Computed values

compound & space group & functional & result \\
\hline
NiF2 & Pa-3 & a learned potential, harmonic, on a structure that the potential relaxed and DFT didn't & frequency of the softest zone-centre optic mode with a machine-learning interatomic potential (negative when imaginary) 152 1/cm; ML-potential frequency of the top Gamma-point phonon excluding the LO shift 471 1/cm; phonon ω_min over cell-doubling q (ML potential, < 0 if imaginary) 109 1/cm; most negative phonon frequency (MLIP, 0 if no imaginary modes) 0 1/cm; upper limit of the phonon spectrum predicted by an ML potential 516 1/cm; average phonon frequency from a machine-learning interatomic potential 304 1/cm \\
SnHfRb2Cs6O8 & P1, #1 & DFT-HSE06 & computed E_gap 4.04 eV \\